First-principles data

## rhombohedral KY2Ge2Te2 (R-3m)
r²SCAN+rVV10 results
weighted surface energy of the Wulff shape: 0.54 J/m²
Wulff area fraction of the main facet family: 43 %
equilibrium morphology flatness: 1.07
particle elongation (Gibbs–Wulff construction): 1
formation energy at a particle size of 5 nm: -1.043 eV atom⁻¹

## tetragonal TlInP2 (P-4m2), face: (0 0 1)
r²SCAN+rVV10 results
weighted surface energy of the Wulff shape: 0.73 J/m²
Wulff area fraction of the main facet family: 24 %
equilibrium morphology flatness: 1.08
particle elongation (Gibbs–Wulff construction): 1
sphericity of the Wulff shape: 0.96
formation energy at a particle size of 5 nm: 0.061 eV atom⁻¹

## orthorhombic FrLaF4 (Pnma)
r²SCAN results
weighted surface energy of the Wulff shape: 0.34 J/m²
Wulff area fraction of the main facet family: 34 %
equilibrium morphology flatness: 1.22
particle elongation (Gibbs–Wulff construction): 1.16
sphericity of the Wulff shape: 0.90
formation energy at a particle size of 5 nm: -3.891 eV atom⁻¹

## tetragonal Cs2ZnSnSe4 (P4_2/mcm)
r²SCAN+rVV10 results
remark: with most of the surface rearranged
weighted surface energy of the Wulff shape: 0.26 J/m²
Wulff area fraction of the main facet family: 75 %
equilibrium morphology flatness: 1
particle elongation (Gibbs–Wulff construction): 1.96
sphericity of the Wulff shape: 0.81
formation energy at a particle size of 5 nm: -0.927 eV atom⁻¹

## TbEr3Br6 (P2/m)
r²SCAN+rVV10 results
weighted surface energy of the Wulff shape: 0.17 J/m²
Wulff area fraction of the main facet family: 39 %
equilibrium morphology flatness: 1.07
particle elongation (Gibbs–Wulff construction): 5.64
sphericity of the Wulff shape: 0.67
formation energy at a particle size of 5 nm: -1.648 eV atom⁻¹

## hexagonal YN (P6_3/mmc)
r²SCAN results
weighted surface energy of the Wulff shape: 1.19 J/m²
Wulff area fraction of the main facet family: 41 %
equilibrium morphology flatness: 1.2
particle elongation (Gibbs–Wulff construction): 1
sphericity of the Wulff shape: 0.86
formation energy at a particle size of 5 nm: -1.677 eV atom⁻¹

## trigonal RbAl9Ti2O18 (P-3m1)
r²SCAN results
weighted surface energy of the Wulff shape: 0.31 J/m²
Wulff area fraction of the main facet family: 83 %
particle elongation (Gibbs–Wulff construction): 1

## defect chalcopyrite CdIn2Te4 (I-4)
r²SCAN+rVV10 results
weighted surface energy of the Wulff shape: 0.49 J/m²
equilibrium morphology flatness: 1
particle elongation (Gibbs–Wulff construction): 1.07
sphericity of the Wulff shape: 0.95
formation energy at a particle size of 5 nm: -0.338 eV atom⁻¹

## rhombohedral KTi3N4 (R-3m)
GGA-PBEsol results
weighted surface energy of the Wulff shape: 0.79 J/m²
Wulff area fraction of the main facet family: 64 %
equilibrium morphology flatness: 1.8
particle elongation (Gibbs–Wulff construction): 1
sphericity of the Wulff shape: 0.80
formation energy at a particle size of 5 nm: -1.371 eV atom⁻¹

## monoclinic CsSc3O5 (P2_1/m)
r²SCAN results
weighted surface energy of the Wulff shape: 0.71 J/m²
Wulff area fraction of the main facet family: 37 %
equilibrium morphology flatness: 1.64
particle elongation (Gibbs–Wulff construction): 1.38
sphericity of the Wulff shape: 0.84
formation energy at a particle size of 5 nm: -3.316 eV atom⁻¹

## tetragonal CaN4 (I4_1/amd), face: (0 0 1)
GGA-PBEsol results
weighted surface energy of the Wulff shape: 0.29 J/m²
equilibrium morphology flatness: 1.59
particle elongation (Gibbs–Wulff construction): 1
sphericity of the Wulff shape: 0.86
formation energy at a particle size of 5 nm: -0.303 eV atom⁻¹
area fraction of {001} facets in the Wulff shape: 24 %

## KLaWO5 (P212121)
r²SCAN results
weighted surface energy of the Wulff shape: 0.48 J/m²
Wulff area fraction of the main facet family: 43 %
equilibrium morphology flatness: 1
particle elongation (Gibbs–Wulff construction): 1.22
sphericity of the Wulff shape: 0.90
formation energy at a particle size of 5 nm: -2.731 eV atom⁻¹

## tetragonal Ba2WMoO8 (I-4)
r²SCAN results
weighted surface energy of the Wulff shape: 0.52 J/m²
Wulff area fraction of the main facet family: 52 %
equilibrium morphology flatness: 1.21
particle elongation (Gibbs–Wulff construction): 1
sphericity of the Wulff shape: 0.92
formation energy at a particle size of 5 nm: -2.748 eV atom⁻¹

## tetragonal AlTi33N36 (P4mm)
r²SCAN results
weighted surface energy of the Wulff shape: 0.41 J/m²
Wulff area fraction of the main facet family: 80 %
equilibrium morphology flatness: 8.18
particle elongation (Gibbs–Wulff construction): 1
sphericity of the Wulff shape: 0.48

## rhombohedral Gd6MoO12 (R-3)
r²SCAN results
weighted surface energy of the Wulff shape: 0.86 J/m²
Wulff area fraction of the main facet family: 70 %
equilibrium morphology flatness: 1.06
particle elongation (Gibbs–Wulff construction): 1
sphericity of the Wulff shape: 0.85
formation energy at a particle size of 5 nm: -3.343 eV atom⁻¹

## orthorhombic LiAl5Sb5I (Pmn2_1)
r²SCAN+rVV10 results
weighted surface energy of the Wulff shape: 0.42 J/m²
Wulff area fraction of the main facet family: 63 %
equilibrium morphology flatness: 2.94

## orthorhombic In (Cmcm)
r²SCAN+rVV10 results
remark: with most of the surface rearranged
weighted surface energy of the Wulff shape: 0.59 J/m²
equilibrium morphology flatness: 1.04
particle elongation (Gibbs–Wulff construction): 1.01
sphericity of the Wulff shape: 0.97
formation energy at a particle size of 5 nm: 0.127 eV atom⁻¹
expt.: In (I4/mmm): mean surface energy = 0.674 J/m² (high temperature, near melting point)

## monoclinic LiCa6Nb16O32 (P2)
r²SCAN results
weighted surface energy of the Wulff shape: 0.54 J/m²
Wulff area fraction of the main facet family: 77 %
equilibrium morphology flatness: 6.08
particle elongation (Gibbs–Wulff construction): 1.03
sphericity of the Wulff shape: 0.55
formation energy at a particle size of 5 nm: -2.728 eV atom⁻¹

## tetragonal Na2ThOs4Si2P2 (I4/mmm), face: (0 0 1)
r²SCAN results
weighted surface energy of the Wulff shape: 0.69 J/m²
Wulff area fraction of the main facet family: 68 %
equilibrium morphology flatness: 4.56
particle elongation (Gibbs–Wulff construction): 1
sphericity of the Wulff shape: 0.65
formation energy at a particle size of 5 nm: -0.453 eV atom⁻¹

## monoclinic Tl2NbV5O16 (P2_1/m)
r²SCAN results
weighted surface energy of the Wulff shape: 0.20 J/m²
Wulff area fraction of the main facet family: 61 %
formation energy at a particle size of 5 nm: -2.345 eV atom⁻¹

## orthorhombic Sc3Te4 (Cmmm)
r²SCAN+rVV10 results
weighted surface energy of the Wulff shape: 0.54 J/m²
Wulff area fraction of the main facet family: 60 %
equilibrium morphology flatness: 1.02
particle elongation (Gibbs–Wulff construction): 1.13
sphericity of the Wulff shape: 0.86
formation energy at a particle size of 5 nm: -1.304 eV atom⁻¹

## tetragonal Ta17Se4S3 (P4mm)
r²SCAN results
weighted surface energy of the Wulff shape: 0.60 J/m²
Wulff area fraction of the main facet family: 75 %
equilibrium morphology flatness: 6.27
particle elongation (Gibbs–Wulff construction): 1
sphericity of the Wulff shape: 0.56
formation energy at a particle size of 5 nm: -0.297 eV atom⁻¹

## hexagonal CsSc12Te15 (P-62m)
r²SCAN+rVV10 results
weighted surface energy of the Wulff shape: 0.36 J/m²
Wulff area fraction of the main facet family: 62 %
equilibrium morphology flatness: 3.08
particle elongation (Gibbs–Wulff construction): 1
sphericity of the Wulff shape: 0.73
formation energy at a particle size of 5 nm: -1.293 eV atom⁻¹

## Na6Ba2SrTe6 (R-3)
r²SCAN+rVV10 results
weighted surface energy of the Wulff shape: 0.32 J/m²
Wulff area fraction of the main facet family: 76 %
equilibrium morphology flatness: 1.27
particle elongation (Gibbs–Wulff construction): 1
sphericity of the Wulff shape: 0.84
formation energy at a particle size of 5 nm: -1.385 eV atom⁻¹